First-principles data

We ran HSE06 on orthorhombic RaLa₃Ni₂O₈ (Amm2) and found that its calculated Eg is 1.36 eV. We ran r2SCAN on orthorhombic ScHfZn₄ (Pmmm) and found that its G-modulus is 69.0 GPa, its Young's modulus (Y) is 169 GPa, its Poisson's coefficient ν is 0.23, its volumetric mass density is 8.02 g/cm³, its B is 103 GPa and its universal elastic anisotropy index is 0.22. When Pt3CuB (R-3m) is calculated with r2SCAN, the 5d-projected electron count per Pt site in the occupied bands is 8.9, the Pt 5d-band center vs. EF (occupied states) is -3.66 eV, the 3d-projected electron count per Cu site in the occupied bands is 9.8, the Cu 3d-band center vs. EF (occupied states) is -1.94 eV, the 2p-projected electron count per B site in the occupied bands is 2.4 and the B 2p-band center vs. EF (occupied states) is -5.59 eV. When tetragonal AmAtF (P4/nmm) is calculated with r2SCAN+rVV10, the ΔEf is -2.66 eV per atom. We ran r2SCAN+U+rVV10 on (NH4)2V3O8 (P4bm) and found that its average partial charge on nitrogen by Bader partitioning is -1.15 e, its average partial charge on hydrogen by Bader partitioning is 0.50 e, its average partial charge on vanadium by Bader partitioning is 2.23 e and its average partial charge on oxygen by Bader partitioning is -1.05 e. When tetragonal sodium hexafluoroiridate(IV) (Na₂IrF₆) (P4₂/mnm) is calculated with r2SCAN, the main component Vzz of the EFG tensor at Na is 0.56 ×10²¹ V/m², the asymmetry parameter η of the Na EFG tensor is 0.80, the Na quadrupolar coupling constant CQ (absolute value) is 1.41 MHz and the highest pure quadrupole resonance frequency of sodium is 0.778 MHz. We ran r2SCAN on rhombohedral K₂LaNb₆Cl₁₈ (R3̄) and found that its valence band effective density of states Nv at 300 K is 7.7e+20 per cm³, its energy separation to the next valence band of the same spin is 0.79 eV and its E_VBM − E_VBM(opposite spin) is 0.84 eV. When monoclinic KCd₄V₃O₁₂ (Cc) is calculated with r2SCAN, the main component Vzz of the EFG tensor at K is -2.02 ×10²¹ V/m², the asymmetry parameter η of the K EFG tensor is 0.80, the K quadrupolar coupling constant CQ (absolute value) is 2.94 MHz and the highest pure quadrupole resonance frequency of potassium is 1.62 MHz. When orthorhombic Co₂NiPt₆ (Fmmm) is calculated with r2SCAN, the magnetization is 0.68 T and the spin polarization ratio at the Fermi level is -50 %. When Zn2Ga5Al5 (C2/m) is calculated with r2SCAN, the calculated Eg is 0.00 eV. We ran r2SCAN+rVV10 on cubic KNa₂Bi (Fm3̄m) and found that its volume per atom is 29.8 Å³ per atom. We ran r2SCAN on R1 phase of Au₃Zn and found that its R(450 nm) is 58 %, its R(550 nm) is 66 %, its R(633 nm) is 81 % and its R(650 nm) is 83 %. When Pr2NCl3 (Ibam) is calculated with r2SCAN, the ΔEf is -2.41 eV per atom. When orthorhombic Hf₂AgAu (Pmma) is calculated with r2SCAN, the reflection dip wavelength λ_dip is 580 nm and the reflectivity at the dip is 48 %. When tetragonal BaAuIn₂Sn (I4mm) is calculated with r2SCAN, the unscreened plasma energy of the conduction electrons is 4.56 eV, the minimum Drude plasma frequency over polarization directions is 3.26 eV, the energy of the lowest-lying plasmon is 10.96 eV, the localised surface plasmon Q factor (−ε1/ε2) for 633 nm light is 0.17, the solar absorptance αs (opaque) is 41 % and the T_vis of a 10 nm film is 20 %. We ran r2SCAN on rhombohedral Li₃Al₂ (R3̄m) (remark: metallic, and in good metals electrons carry most of the heat) and found that its electronic thermal conductivity from the Wiedemann–Franz law at 300 K is 69 W/(m·K), its bulk modulus divided by modulus of rigidity is 1.06, its longitudinal speed of sound is 7.62 km/s, its transverse sound velocity is 4.93 km/s, its mean sound speed is 5.41 km/s, its TD is 637 K and its lower limit of lattice thermal conductivity is 1.5 W/(m·K).